Calculated properties

amorphous InGaZnO₄ cooled from the melt at 270 K/ps, O atom (bonded to 1 In, 1 Ga and 2 Zn; 3.37 Å from the defect) at an O vacancy holding one H (charge -1; as H on metal; the missing O was bonded to 1 In, 1 Ga and 2 Zn; nearest metals Zn at 1.7 Å, Zn at 1.8 Å, Ga at 1.8 Å, In at 2.6 Å and Zn at 3.3 Å)
functional: LAK on r2SCAN geometries
remark: such values missed their lab check; a learned potential made the glass; it may ionize in a larger cell; metals trap two of the electrons, and in HSE06 such forms are almost never as stable as charge +1
¹⁷O quadrupolar coupling constant C_Q: 3.03 MHz

Ta(110)/w-GaN(0001)/Ta(110) capacitor in short circuit, 8 cation planes thick, bcc Ta strained to fit the film, single domain, at the interface that the polarization points toward
functional: r2SCAN+rVV10
remark: not checked against measurements; an interface reacted; the film reconstructed here
N(film)–Ta(electrode) contacts per unit interface area: 29.7 per nm²
shortest N(film)–Ta(electrode) distance: 2.00 Å
mean interfacial bond length between film N and electrode Ta: 2.17 Å
Ga(film)–Ta(electrode) contacts per unit interface area: 22.8 per nm²
shortest Ga(film)–Ta(electrode) distance: 2.71 Å
mean interfacial bond length between film Ga and electrode Ta: 3.00 Å

WC (P6̄m2), silver hopping between interstitial positions
functional: DFT (r2SCAN)
remark: not checked against measurements
E_m in the (001) plane: 1.84 eV
upper limit on the migration energy for diffusion in all three dimensions: 3.77 eV
formation energy of the highest transition state for Ag migration, referenced to bulk Ag: 15.70 eV
true interstitial energy above the ground-state configuration on a host lattice site: 0.10 eV
direct interstitial hopping barrier (no intermediate substitutional configuration): 3.88 eV

YMgAl (P6̄2m), after r2SCAN structural relaxation
functional: r2SCAN + SOC
(ρ₀λ)_a, constant mean free path: 100 ×10⁻¹⁶ Ω m²
(ρ₀λ)_c, constant mean free path: 40.6 ×10⁻¹⁶ Ω m²
ρ×λ figure of merit (constant mean free path, from the isotropic average of the conductivity tensor): 67.3 ×10⁻¹⁶ Ω m²

Cu3Au-type PtCu₃
functional: DFT-PBEsol
a: 3.667 Å
measured: a = 3.682 Å (ordered Cu3Au type)

gas-phase reaction HfCpCl3 + cyclo[NHSiH2NHSiH2] → Hf(NHSiH2NHSiH2Cl)CpCl2, second reactant: a molecular model of a silazane ring of two Si; surface modeled: silicon nitride
functional: PBE0-D3(BJ)//ωB97X-D3(BJ)
remark: not checked against measurements; the new group bends back onto the metal, which a surface may not allow; a structure keeps a stray imaginary mode
ΔH of reaction at 298 K: -82.6 kJ/mol

Ni(PF₃)₄(ads) on (Ni,Si)-terminated NiSi(111) (Si precoverage = 2.6 atoms/nm²), slab cell with a surface area of 1.54 nm²
functional: RPBE//rev-vdW-DF2
remark: the same calculation in rev-vdW-DF2 missed its lab check on clean surfaces
E_ad (negative = bound): 0.28 eV
weakening of adsorption relative to the clean surface (positive if weaker): 0.02 eV

sinoite (Si₂N₂O), boron incorporated on the silicon sublattice, lowest-energy structure taken separately for each charge
functional: DD-r2SCAN
remark: not checked against measurements
relaxation volume in charge state +1 with the Fermi level at the valence band maximum: -10.4 Å3
charge-state +1 relaxation volume, Fermi level pinned to the conduction band edge: -0.2 Å3

gas-phase protolysis Ru(dmpd)2 + HCOOH → Ru(HCOO)(dmpd) + Hdmpd, Hdmpd: 2,4-dimethyl-1,3-pentadiene, dmpd: 2,4-dimethylpentadienyl
functional: PBE0-D3(BJ)//ωB97X-D3(BJ)
remark: the same calculation in ωB97M-V missed its lab check on transition metals' reaction enthalpies
ΔH of reaction at 298 K: 85.2 kJ/mol

a 3-layer stack of InSe in AbbA BccB CbbC stacking, sites lettered from the bottom, anions in capitals
functional: rev-vdW-DF2 with spin-orbit coupling
remark: not checked against measurements
electrostatic potential offset of layer 2 relative to layer 1 (averaged over each layer's atoms, layers labelled from the bottom): 6.6 mV
electrostatic potential offset of layer 3 relative to layer 2 (averaged over each layer's atoms, layers labelled from the bottom): -17.3 mV

SiCl₂N(CH₃)₂_ads → SiClN(CH₃)₂_ads + Cl_ads on silicon-terminated tetragonal MoSi₂(112)
functional: harmonic transition-state theory on rev-vdW-DF2
remark: this method missed its lab check on barriers
log10 of the rate constant of the forward reaction in s⁻¹ at 200 °C: 10.6
log10 of the rate constant of the forward reaction in s⁻¹ at 300 °C: 11.0
log10 of the rate constant of the forward reaction in s⁻¹ at 400 °C: 11.3
base-10 logarithm of the per-site reverse rate constant in s⁻¹ at 300 °C and unit coverages: 9.7

elementary step CH₃CH₂OH* → CH₃CHOH* + H* on EtCp-covered Ru(0001) (1.9 EtCp nm⁻²), slab cell with a surface area of 1.59 nm²
functional: optB88-vdW//rev-vdW-DF2
remark: not checked against measurements
ΔE_r (each adsorbed species calculated separately): -0.09 eV

Re_i in amorphous Ti₃₇Al₂₇C₃₆, geometry-optimized from the largest cavities, site average
functional: DFT (r2SCAN)
remark: a learned potential made the glass
Re magnetic moment at the saddle point of the easiest hop: 0.0 μB
nearest-neighbor distance of Re at the saddle point of the lowest-barrier hop: 2.33 Å

Ge-doped m-ZrO₂ (P21/c), 12.5 cat% Ge, zero external stress, random alloy modelled by one Zr₂₈Ge₄O₆₄ SQS
functional: r2SCAN+rVV10
remark: the monoclinic phase is strongly distorted
density: 5.798 g/cm^3
effective polar phonon frequency: 332 cm-1

diamond cubic Si, defect pair of a tellurium substitutional and a monovacancy, N↑ − N↓ equivalent to 2 μB at q = 0 and 1 μB at q = -1
functional: DD-r2SCAN
remark: the spin is unsure; such barriers missed their lab check, and real ones can be far lower
Marcus-theory energy barrier to electron capture, initial charge 0: 0.00 eV
hole capture barrier from Marcus theory (initial charge state -1): 0.86 eV

Al₂O₃ (R3̄c), corundum prototype, shear system (0001)[21̄1̄0], all other strains free to relax
functional: DFT-PBEsol
remark: not checked against measurements
critical engineering shear strain at the stress peak: 18.6 %

Sn(NMe2)4 adsorbed on bare Pt(111), molecular adsorbate, areal density 0.94 nm⁻²
functional: vdW-DF2
remark: partly dissociated, with a bond stretched by over 18%
shortest bond from adsorbate N to surface Pt: 2.16 Å

gas-phase reaction SnH2(py) → SnH2 + pyridine, py: pyridine
functional: a collision-limit estimate on CCSD(T)//PBE0-D3(BJ)
remark: not checked against measurements
log10 of an upper bound on the high-pressure rate constant in s⁻¹ at 200 °C: 6.6
log10 of an upper bound on the high-pressure rate constant in s⁻¹ at 300 °C: 8.4
log10 of an upper bound on the high-pressure rate constant in s⁻¹ at 400 °C: 9.6

OH-terminated amorphous SiO₂ (4.1 OH nm⁻²), C atom (in C3H9O3Si; bonded to 3 H and O; one of 3 alike) of the adsorbed product of the step O-H* + SiPh(OMe)3 → O-Si(OMe)3* + C6H6, at a coverage of 0.69/nm²
functional: r2SCAN+rVV10
remark: one small patch, and a learned potential made the glass; the surface is metastable, as it has a lower form; the product may have lower forms
d_C-H: 1.09 Å
d_C-O: 1.43 Å
Δz above the uppermost heavy atom of the adsorbate-free surface: 1.3 Å

layered hexagonal (held flat) Al0.75Sc0.25N with Zn on 12.5% of the cation sites and compensating vacancies on 4.17% of the N sites, stress-free, one quasi-random Al30Sc12Zn6N46 cell
functional: r2SCAN+rVV10
average effective coordination number of N: 4.4
average bond distance of N to its bonded neighbors: 1.993 Å

the gas-phase dissociative electron attachment e⁻ + Si2HCl5 → SiCl3SiHCl⁻ + Cl, parent molecule: pentachlorodisilane
functional: ωB97M-V//ωB97X-D3(BJ)
remark: not checked against measurements
0 K thermochemical limit for the reaction: 1.67 eV

Os₂Al₃ (I4/mmm), off-center O on the Os site
functional: PBEsol + defect scattering theory
remark: not checked against measurements; spin-orbit coupling would change it
orientationally averaged specific residual resistivity (dilute limit): 47.3 μΩ cm per at.%

reaction IrF₆* + B* → IrF₅* + BF* on the Ir(211) surface
functional: optB88-vdW//rev-vdW-DF2
remark: the same calculation in rev-vdW-DF2 missed its lab check
E_a relative to separately adsorbed reactants: 0.83 eV

bare W(110), full inhibitor layer of octylphosphonic acid (bound by OctPO3H2 → PC8H18O3* + ½ H2), 1.48 nm² cell, 5.4 molecules per nm²
functional: optB88-vdW//r2SCAN+rVV10
remark: r2SCAN+rVV10 missed its lab check on layers' densities and losses; its electronic state is in doubt
mean energy of reaction per molecule: -3.30 eV
reaction energy of putting back the most weakly held molecule: -3.05 eV